Simulation summary

| formula | symmetry | case | functional | remark | result |
|---|---|---|---|---|---|
| WN | Pm-3m | S trapped at a vacancy of W, S next to 3 W and 3 N, host N displaced off the lattice sites | r2SCAN+rVV10 on rescaled r2SCAN geometries | not checked against measurements; the lowest interstitial has a host atom off its site, which may take a high barrier to reach; in the undisturbed crystal it would dissolve less, bind to vacancies more strongly and perhaps move faster | binding energy of interstitial sulfur to the vacancy excluding ZPE (positive for attraction) 3.64 eV; vacancy trap binding energy for the sulfur interstitial (attraction positive, r2SCAN ZPVE included) 3.65 eV |
| WSi2 | I4/mmm | bound S–vacancy pair, with the vacancy on the W site,, S coordinated by 5 Si | r2SCAN+rVV10 on rescaled r2SCAN geometries | not checked against measurements | binding energy of interstitial sulfur to the vacancy excluding ZPE (positive for attraction) 5.23 eV; vacancy trap binding energy for the sulfur interstitial (attraction positive, r2SCAN ZPVE included) 5.26 eV |
| TaSi2 | P6222 | bound S–vacancy pair, with the vacancy on the Si site,, S coordination: 5 Ta + 7 Si | PBEsol on rescaled r2SCAN geometries | not checked against measurements | binding energy of interstitial sulfur to the vacancy excluding ZPE (positive for attraction) 6.34 eV; vacancy trap binding energy for the sulfur interstitial (attraction positive, r2SCAN ZPVE included) 6.35 eV |
| Mo3Si | Pm-3n | bound S–vacancy pair, with the vacancy on the Si site,, S coordinated by 12 Mo | r2SCAN+rVV10 on rescaled r2SCAN geometries | not checked against measurements | binding energy of interstitial sulfur to the vacancy excluding ZPE (positive for attraction) 7.06 eV; vacancy trap binding energy for the sulfur interstitial (attraction positive, r2SCAN ZPVE included) 7.11 eV |
| Ni3Si | Pm-3m | bound S–vacancy pair, with the vacancy on the Ni site,, 11 Ni and 1 Si neighbouring S, after migration of one Si from its own sublattice to that of Ni | r2SCAN meta-GGA | not checked against measurements; the small cell strains the interstitial, raising its energy | binding energy of interstitial sulfur to the vacancy excluding ZPE (positive for attraction) 3.58 eV; interstitial S–vacancy binding energy including zero-point energy (positive = attractive) 3.61 eV |
| MoN | Pnma | S trapped at a vacancy of N, S next to 6 Mo and 6 N | r2SCAN+rVV10 on rescaled r2SCAN geometries | not checked against measurements; the small cell strains the interstitial, raising its energy | binding energy of interstitial sulfur to the vacancy excluding ZPE (positive for attraction) 4.45 eV; vacancy trap binding energy for the sulfur interstitial (attraction positive, r2SCAN ZPVE included) 4.45 eV |